{"compound": "GeS1−xSex (x = 0.5)", "space_group": "Pnma", "system": "randomly mixed alloy", "method": "r2SCAN+rVV10", "mixing enthalpy [meV per atom]": 4.6, "regular-solution interaction parameter [eV per shared site]": 0.037, "volumetric mass density [g cm⁻³]": 4.74, "relative volume deviation from Vegard's law [%]": 0.5}